cubic germanium monotelluride(100) surface in Fm-3m, d_slab = 18.0 Å; GGA-PBEsol; mean distance to the nearest neighbour: 2.791 Å; distance between the film's outermost nuclei: 14.87 Å; shortest distance between two atoms: 2.750 Å
BrGe2P, C-on-P substitution in a sheet, at an equibiaxial in-plane strain of +2%, 1 of every 8 replaced; GGA-PBEsol (remark: doubtful); net spin moment of the cell: 0.248 μB; largest spin moment on one atom: 0.013 μB
Be3CdSSe3 in R3m; rev-vdW-DF2; calculated widest gap near the Fermi level: 2.607 eV; calculated gap between filled and empty levels: 2.607 eV
GeN8Si5 in I-4, C-on-N substitution (next to 1 Ge and 2 Si), substitution level 1/16; PBE+D3(BJ); net spin moment of the cell: 1 μB; largest spin moment on one atom: 0.807 μB